Computed values

When WIr<sub>2</sub> [#63] is calculated with r²SCAN, the formation energy is -0.34 eV/atom.